Task: estimate the DFT-r2SCAN result for Mg3NiAg2 in P4/mmm.
Answer: logarithmic derivative of the magnetic moment with respect to volume 4.31 and B 76.7 GPa

Task: estimate the r2SCAN+rVV10 result for Sr₃Ca₂LaTe₆ in C2/m.
Answer: formation enthalpy -1.94 eV/atom

Q: What does DFT-r2SCAN give for Ta₃Ru₂Pt in Cmmm?
A: The plasma energy ħω_p is 4.73 eV, the Fermi velocity vF (rms) is 4.17 ×10⁵ m/s, the ρ·λ is 10.4 ×10⁻¹⁶ Ω m², the smallest intraband plasma frequency is 3.59 eV, the largest principal value of ωp is 5.21 eV and the ρλ along the most favorable axis is 8.00 ×10⁻¹⁶ Ω m².

Task: estimate the DFT-r2SCAN result for Ca₃YMg₄ in P4/mmm.
Answer: bulk modulus B0 30 GPa

Task: estimate the DFT-r2SCAN result for MgCrB₄ in Pbam.
Answer: volume per atom 9.0 Å³ per atom

Q: What does r2SCAN+U give for K3Cr(CO3)(PO4) in P21/m?
A: The 300 K effective density of valence-band states NV is 6.6e+20 per cm³, the E(VB) − E(VB−1) in the spin channel of the valence-band maximum is 0.00 eV and the E_VBM − E_VBM(opposite spin) is 2.54 eV.

Q: What does r2SCAN+rVV10 give for MnGa₂TeSe₃ in P1?
A: The me* is 1.10 m_0.

Q: What does r2SCAN+rVV10 give for LaSnSe in P4/nmm?
A: The volume-normalized absorption cross section of a small nanosphere in water (400–700 nm) is 21 μm²/μm³ and the volume-normalized absorption cross section of a small nanosphere in water (700–1350 nm) is 6.6 μm²/μm³.

Task: estimate the DFT-r2SCAN result for MoIr₂Zn₂ in Cmmm.
Answer: plasma energy ħω_p 5.97 eV, Fermi velocity vF (rms) 6.78 ×10⁵ m/s, ρ·λ 10.0 ×10⁻¹⁶ Ω m², smallest intraband plasma frequency 5.10 eV, largest principal value of ωp 6.41 eV and ρλ along the most favorable axis 8.66 ×10⁻¹⁶ Ω m²

Q: What does DFT-r2SCAN give for LaMg₆Ag₂ in P4/mmm?
A: The elastic stiffness C11 is 56.1 GPa, the elastic stiffness C12 is 41.6 GPa, the elastic stiffness C13 is 45.2 GPa, the elastic stiffness C33 is 52.6 GPa, the elastic stiffness C44 is 34.3 GPa and the elastic stiffness C66 is 30.8 GPa.

Q: What does DFT-r2SCAN give for PuHSe in P6̄m2?
A: The calculated band gap including spin-orbit coupling is 0.00 eV.

Task: estimate the DFT-r2SCAN result for Ta₄GeB in P4/mcc.
Answer: average Bader volume per Ta atom 15.6 Å^3, average Bader volume per Ge atom 17.0 Å^3 and average Bader volume per B atom 11.2 Å^3

Q: What does DFT-r2SCAN give for Sr₄Cu₂O₇ in P2₁/c?
A: The electron DOS effective mass is 5.9 m_0, the Nc at 300 K is 3.6e+20 per cm³, the energy separation to the next conduction band is 0.00 eV, the hole mass is 1.9 m_0, the valence band DOS mass is 2.6 m_0 and the 300 K effective density of valence-band states NV is 1.1e+20 per cm³.

Q: What does r2SCAN+U give for NaNi(CO₃)₂ in R3̄?
A: The hyperbolic window width is 0.00 eV and the interband ε2 averaged over 800–2500 nm is 2.7.

Task: estimate the DFT-r2SCAN result for ZrMo₃B₂C₂ in Amm2.
Answer: interband ε2 at 0.5 eV 41, interband ε2 at 0.75 eV 51, interband ε2 at 1 eV 48, interband ε2 at 1.25 eV 36, interband ε2 at 1.5 eV 27 and interband ε2 at 2 eV 21

Task: estimate the DFT-r2SCAN result for K5GaSn2 in P21/m.
Answer: mean net atomic charge of K from Bader analysis 0.72 e, mean net atomic charge of Ga from Bader analysis -0.60 e and mean net atomic charge of Sn from Bader analysis -1.49 e